Compound; Space group; System; Method; Remark; Result
reaction ZnH(NiPr₂)(g) + e⁻ → Zn(NiPr₂)⁻(g) + H(g); -; -; r2SCAN-D4//ωB97X-D3(BJ); not checked against measurements; thermochemical threshold energy at 0 K 2.20 eV
amorphous In-Ga oxide (In:Ga = 1:1); -; "Ga atom (with a share of the trapped electrons; neighbours O at 1.90, 1.90, 2.02 and 2.18 Å; nearest metal In at 2.65 Å; 1.71 Å from the defect) at an O vacancy holding one H (charge -1; as H on metal; the missing O was bonded to 1 In and 2 Ga; nearest metals In at 1.5 Å, Ga at 1.7 Å, Ga at 2.7 Å, Ga at 3.5 Å and In at 3.7 Å)"; LAK on r2SCAN geometries; "such values missed their lab check; a learned potential made the glass; metals trap two of the electrons, and in HSE06 such forms are almost never as stable as charge +1"; "quadrupole coupling C_Q of ⁷¹Ga 12.5 MHz; field-gradient asymmetry η 0.52"
pristine Cu(111); -; ordered monolayer of the phosphonic acid C12H27O3P (R-PO(OH)2 → RPO3* + H2, R = dodecyl), 1-molecule cell, 3.64 molecules/nm²; optB88-vdW on rev-vdW-DF2 geometries; "this kind of calculation missed its lab check; such changes were mostly too negative; noisy by about 0.05 eV"; change in work function on coating -0.71 eV
bare Mo(110); -; "reaction MoOCl4 → MoCl4* + O* at a full inhibitor layer of acetylacetone (enol) (bound by Hacac → C5H7O2* + ½ H2; 3.3 per nm²), 1.54 nm² cell"; r2SCAN+rVV10; "not checked against measurements; from a constrained structure, not a true saddle; the adsorbed precursor is ionized, so this holds only at about one per cell; the inhibitors move aside, over an unknown barrier"; activation barrier (from the adsorbed state) 0.66 eV
rutile TiO₂ supercell (8 formula units) containing 1 oxygen vacancy and 2 Al substituting for Ti; -; lowest arrangement found, (110) film strained 50% of the way to the lattice of SnO2, space group P1, the ideal rutile cell's axes a ≤ b; r2SCAN+rVV10; not checked against measurements; "lattice constant a 4.533 Å; lattice constant b 4.541 Å; lattice constant c 3.078 Å; volume per formula unit 31.67 Å³; largest deviation of a cell angle from 90° 0.9 degrees"
amorphous AlF₃ (a-AlF₃); -; ligand transfer F* + SiCl2(CH3)2 → Cl* + SiFCl(CH3)2, which hands Cl to a top Al atom (originally bonded to 5 F), cell area 1.39 nm²; r2SCAN+rVV10; one site of one small amorphous model; "Cl-Al distance at the transition state (a bond that the reaction forms) 2.26 Å; Si-F distance at the transition state (a bond that the reaction forms) 1.90 Å; Si-Cl distance at the transition state (a bond that the reaction breaks) 2.46 Å; F-Al distance at the transition state (a bond that the reaction breaks) 1.80 Å; lower bound on the transition state's imaginary frequency 87 cm-1"
gas-phase ligand-exchange reaction In(CH₃)₃ + SiH₂Cl₂ → InH(CH₃)₂ + SiHCl₂CH₃; -; -; transition-state theory with Eckart tunneling on PBE0-D3(BJ)//ωB97X-D3(BJ); not checked against measurements; "log10 of the rate constant in cm³ molecule⁻¹ s⁻¹ (100 °C, high-pressure limit) -25.6; log10 of the rate constant in cm³ molecule⁻¹ s⁻¹ (200 °C, high-pressure limit) -23.6; log10 of the rate constant in cm³ molecule⁻¹ s⁻¹ (300 °C, high-pressure limit) -22.2; log10 of the rate constant in cm³ molecule⁻¹ s⁻¹ (400 °C, high-pressure limit) -21.2"
beta-Si3N4; P63/m; Au on Si's site; DD-RSH-CAM; "spin-orbit coupling matters here, and is left out; less sure for a partly filled d or f shell"; "transition level above valence band (-2/-3) 4.12 eV; transition level below conduction band (-2/-3) 2.76 eV"
rutile TiO₂/ZrO₂ (100) superlattice; -; 1 and 1 cation planes in turn, stress-free, space group Cmc21, the ideal rutile cell's axes, single domain at 0 K and fixed strain; r2SCAN+rVV10 with PBEsol's Born charges and ε∞; "this method missed its lab check; the cell is polar, so this may be a frozen ferroelectric's response; undoped rutile TiO2 comes out much too soft"; "permittivity between fields of ±1 MV/cm (normal to the layers) 42.1; polarization induced by 1 MV/cm (normal to the layers) 3.64 μC/cm²; energy density stored at 1 MV/cm (normal to the layers) 1.81 J/cm³"
an isolated pair of neutral S and Te atoms; -; lowest electronic state found, spin-unrestricted; scalar-relativistic r2SCAN; the basis may hold a barely bound electron too tightly; expectation value of S² (0.4 Å apart) 0.00
gas-phase protolysis MoH2Cp2 + N2H4 → MoH2(NH2NH)Cp + CpH; -; -; r2SCAN-D4//ωB97X-D3(BJ); the same calculation in ωB97M-V missed its lab check on transition metals' reaction enthalpies; reaction enthalpy at 298 K 131.2 kJ/mol
reaction iPr-dad* → CH3CH(CH3)NCHCNCH(CH3)CH3* + H* on Si-terminated CoSi2(111); -; iPr-dad: 1,4-diisopropyl-1,4-diazabutadiene; optB88-vdW//rev-vdW-DF2; not checked against measurements; reaction energy (each species adsorbed separately) -0.10 eV
reaction CO* → C* + O* on Al-terminated γ-TiAl(110); -; -; r2SCAN+rVV10//rev-vdW-DF2; "not checked against measurements; the slab's lower magnetic state isn't used"; reaction energy (each species adsorbed separately) -2.12 eV
tungsten carbide; P6̄m2, No. 187; Mo diffusion by exchange with a vacancy, replacing tungsten, with a tungsten-site vacancy as its partner; optB86b-vdW on r2SCAN geometries; the same calculation in r2SCAN missed its lab check; activation energy of diffusion at a fixed vacancy concentration 3.91 eV
HCl-induced splitting of InCl₂(H₂O)-PH₂ (InP model cluster) at its In–P bond under aqueous conditions; -; pathway with the new ligand coordinating to the metal first, 3 additional explicit waters, preformed etchant complex at 1 mol/L; ωB97M-V/SMD//B3LYP-D4; "this method missed its lab check; includes the metal's uptake of water; the metal may hold too few waters"; "Gibbs energy of the reactant complex relative to the separated reactants (25 °C) 15.9 kJ/mol; Gibbs energy of the first transition state relative to the separated reactants (In-Cl forms, 25 °C) 23.7 kJ/mol; Gibbs energy of the first intermediate relative to the separated reactants (with the bond whole and a new group other than water on the metal, 25 °C) -16.0 kJ/mol; Gibbs energy of the second transition state relative to the separated reactants (H transfer, 25 °C) 33.0 kJ/mol; Gibbs energy of the second intermediate relative to the separated reactants (with the bond whole and a new group other than water on the metal, 25 °C) -31.9 kJ/mol; Gibbs energy of the third transition state relative to the separated reactants (In-P breaks, 25 °C) -17.6 kJ/mol"
O-site N dopant in a-In₂O₃; -; mean over 4 sites with 3 In around the replaced O; HSE06; "a learned potential made the glass; not checked against measurements, and a related check on crystals missed"; transition level above valence band (+1/-1) 1.85 eV